Simulation summary

a Ga vacancy with added H near the interface of Si3N4 on the polar faces of Al0.25Ga0.75N, 3.2 Å into the Al0.25Ga0.75N from interface 1, the metal face, (0001), of Al0.25Ga0.75N against Si3N4 / HSE06 (remark: one site in one model; not checked against measurements) / Eb (positive = bound) vs. H_i at 5.8 Å depth in Al0.25Ga0.75N, EF = (EV + EC)/2 of Al0.25Ga0.75N: 2.87 eV / ΔEb (positive if bound) with respect to H_i 5.8 Å deep in the Al0.25Ga0.75N, EF = E_CBM(Al0.25Ga0.75N): 2.44 eV